First-principles data

AlIn₂Sb₃ in I4/mmm, No. 139, -1.5% uniaxial strain along [110] / DFT (r2SCAN) / ⟨ε⊥⟩: 0.327 %
Cu₂DySi₂ in I4/mmm, No. 139, +2% uniaxial strain along [001] / DFT-PBEsol / ⟨ε⊥⟩: -0.702 %
Sb₂Se₂Te in R3̄m, No. 166, +1% uniaxial strain along [0001] / HSE06+D3 / ⟨ε⊥⟩: -0.120 %
ordered In₀.₇₅Ga₀.₂₅Sb in I4̄2m, No. 121, +2% uniaxial strain along [110] / DFT (r2SCAN) / ⟨ε⊥⟩: -0.496 %
InTi₂N MAX phase, -2.4% uniaxial strain along [1-100] / DFT (r2SCAN) / ⟨ε⊥⟩: 0.569 %
YPd5Se in P4/mmm, +3% uniaxial strain along [001] / DFT (r2SCAN) / ⟨ε⊥⟩: -1.122 %
Zn₄CdMgSe₆ in P3m1, No. 156, -2.25% uniaxial strain along [1-100] / hybrid DFT (HSE06) / ⟨ε⊥⟩: 0.709 %
anti-K2NiF4-type K₄OBr₂, +3% uniaxial strain along [110] / DFT (r2SCAN) / ⟨ε⊥⟩: -0.814 %
AuRuMn₂Sb₂ in P4̄m2, No. 115, +1% uniaxial strain along [110] / DFT-PBEsol / ⟨ε⊥⟩: -0.418 %
AgCu₄Ir in P3m1, No. 156, +1% uniaxial strain along [11-20] / DFT (r2SCAN) / ⟨ε⊥⟩: -0.382 %
CsRbLa2O4 in P-6m2, -1% uniaxial strain along [1-100] / hybrid DFT (HSE06) / ⟨ε⊥⟩: 0.311 %
CoTa₂ in I4/mcm, No. 140, +0.8% uniaxial strain along [001] / DFT (r2SCAN) / ⟨ε⊥⟩: -0.220 %
InGa4N2As3 in R3m, +2.4% uniaxial strain along [11-20] / DFT-PBEsol / ⟨ε⊥⟩: -0.732 %
Ga₃CuLa in I4mm, No. 107, -1% uniaxial strain along [110] / DFT (r2SCAN) / ⟨ε⊥⟩: 0.261 %
BaMgZn2 in R3m, +2% uniaxial strain along [0001] / DFT (r2SCAN) / ⟨ε⊥⟩: -0.278 %
ordered Ga₀.₄Al₀.₆P in R3m, No. 160, +1.2% uniaxial strain along [11-20] / DFT (r2SCAN) / ⟨ε⊥⟩: -0.279 %
ordered Ta₀.₅Nb₀.₅WCo₄ in P3m1, No. 156, -1.5% uniaxial strain along [1-100] / DFT (r2SCAN) / ⟨ε⊥⟩: 0.418 %
Al₃Ga₂InAs₆ in P3m1, No. 156, +0.8% uniaxial strain along [11-20] / hybrid DFT (HSE06) / ⟨ε⊥⟩: 0.022 %
In₂Mg in I4/mmm, No. 139, +3% uniaxial strain along [110] / DFT-PBEsol / ⟨ε⊥⟩: -1.235 %
MgZnSiAl₂ in I4mm, No. 107, +3% uniaxial strain along [110] / DFT (r2SCAN) / ⟨ε⊥⟩: -0.905 %
Sn4SiGe3 in R3m, -0.75% uniaxial strain along [0001] / DFT (r2SCAN) / ⟨ε⊥⟩: 0.161 %
MgCdSSe in R3m, -0.75% uniaxial strain along [0001] / hybrid DFT (HSE06) / ⟨ε⊥⟩: 0.217 %
VHf₂S₂Se₄ in P3̄m1, No. 164, +0.8% uniaxial strain along [0001] / r²SCAN+D3(BJ) / ⟨ε⊥⟩: -0.062 %
2H-NbSe₂ in P6₃/mmc, No. 194, +1% uniaxial strain along [11-20] / r²SCAN+D3(BJ) / ⟨ε⊥⟩: -0.254 %
SnFe₃ in P6₃/mmc, No. 194, +0.5% uniaxial strain along [1-100] / DFT-PBEsol / ⟨ε⊥⟩: -0.147 %
Ni₂CoRuSi₈ in R3̄m, No. 166, -1% uniaxial strain along [1-100] / DFT-PBEsol / ⟨ε⊥⟩: 0.333 %
mu-Nb6Co7 in R-3m, -2% uniaxial strain along [0001] / DFT-PBEsol / ⟨ε⊥⟩: 0.592 %
Ni₃Pt₂CoSi₆ in P4mm, No. 99, -1% uniaxial strain along [110] / DFT (r2SCAN) / ⟨ε⊥⟩: 0.199 %
Ni₅Lu in P6/mmm, No. 191, +1% uniaxial strain along [0001] / DFT-PBEsol / ⟨ε⊥⟩: -0.252 %
In2S3 in R-3c, -0.75% uniaxial strain along [0001] / hybrid DFT (HSE06) / ⟨ε⊥⟩: 0.200 %
ordered Cd₀.₇₅Zn₀.₂₅S₀.₂₅Se₀.₇₅ in P3m1, No. 156, +1.5% uniaxial strain along [1-100] / hybrid DFT (HSE06) / ⟨ε⊥⟩: -0.507 %
MgCaRb₂Sb₂ in P4̄m2, No. 115, -1% uniaxial strain along [001] / hybrid DFT (HSE06) / ⟨ε⊥⟩: 0.245 %